DFT results

1. zinc blende Al0.75Sc0.25N with C on 2.08% of the anion sites and O on 2.08% of the anion sites, stress-free, one quasi-random Al36Sc12CN46O cell: DFT-PBEsol (remark: not checked against measurements) energy relative to the wurtzite phase 100.2 meV per formula unit
2. amorphous HfO₂ on single-layer MoS₂, Hf atom (bonded to 7 O at 2.01 to 2.73 Å; 2.5 Å from the defect's centre; 5.3 Å into the amorphous HfO2 from the interface) at an O vacancy (charge +2; 5.1 Å into the amorphous HfO2 from the interface) in a stack: r2SCAN ΔSCF on HSE06+D3(BJ) geometries (remark: atoms' shifts narrowly missed their lab check; one small model of the interface; includes a wider rearrangement of the stack; the frozen core made Hf's shifts 21% too large in test molecules) core-level Hf 4f binding-energy shift (relative to the same atom without the defect) 0.61 eV
3. amorphous InGaZnO_x (In/Ga/Zn molar ratio 10/1/1), O atom (bonded to 2 In and 1 Ga at 1.93 to 2.13 Å), defect-free quenched configuration #5: DFT (r2SCAN) (remark: such values missed their lab check; a learned potential made the glass) quadrupole coupling C_Q of ¹⁷O -4.18 MHz, field-gradient asymmetry η 0.22
4. amorphous In-Ga-O with In:Ga = 1:5, O atom (bonded to 1 In and 2 Ga; 3.77 Å from the defect) at interstitial H (charge -1; as a hydroxyl; nearest metals Ga at 2.2 Å, Ga at 2.4 Å, In at 2.7 Å, In at 3.0 Å and Ga at 3.2 Å): DFT (r2SCAN) (remark: not checked against measurements; a learned potential made the glass; metals trap two of the electrons, and in HSE06 such forms are almost never as stable as charge +1; includes a lasting rearrangement of the glass; without the cell's charged background, about 0.2 eV higher per unit of positive charge; with the core hole its sign may differ) initial-state O 1s binding-energy shift (relative to its element's mean in the defect-free film) -0.60 eV, initial-state O 1s binding-energy shift (relative to the same atom without the defect) -0.33 eV
5. F-43m AlP host with tellurium incorporated at 3.12% of the phosphorus lattice positions (7.6×10²⁰ cm⁻³), periodically repeated neutral dopants, lattice constants fixed at the undoped r2SCAN values, no SOC: DFT (r2SCAN) (remark: the same calculation in HSE06 missed its lab check) optical effective mass of the electrons 0.414 m_e, unscreened plasma energy 1.59 eV
6. amorphous InGaZnO_x (In/Ga/Zn molar ratio 1/2/1), Ga atom (bonded to 4 O; 3.23 Å from the defect) at an O vacancy holding one H (charge +1; as H on metal; the missing O was bonded to 1 In, 1 Ga and 1 Zn; nearest metals Zn at 2.0 Å, Ga at 2.0 Å, In at 2.9 Å, Ga at 3.1 Å and Ga at 3.2 Å): LAK on r2SCAN geometries (remark: such values missed their lab check; a learned potential made the glass) quadrupole coupling C_Q of ⁷¹Ga 14.0 MHz
7. elementary step N₂H₄* + Br* → NH₂NH* + HBr* on β-Mo₂N(001) with mixed Mo/N termination: rev-vdW-DF2 (remark: this method missed its lab check; a lower minimum lies just before the saddle; no saddle, and the path may rise further) energy of the proposed path's top above the separately adsorbed reactants 1.82 eV
8. amorphous Ga-Zn oxide (Ga:Zn = 1:2), O atom (bonded to 1 Ga and 3 Zn; 3.25 Å from the defect) at an O vacancy (charge 0; the missing O was bonded to 3 Ga; nearest metals Ga at 1.4 Å, Ga at 1.7 Å, Ga at 2.4 Å, Zn at 3.4 Å and Zn at 3.7 Å): DFT (r2SCAN) (remark: not checked against measurements; a learned potential made the glass; includes a lasting rearrangement of the glass; with the core hole its sign may differ) initial-state O 1s binding-energy shift (relative to its element's mean in the defect-free film) 0.16 eV, initial-state O 1s binding-energy shift (relative to the same atom without the defect) -0.48 eV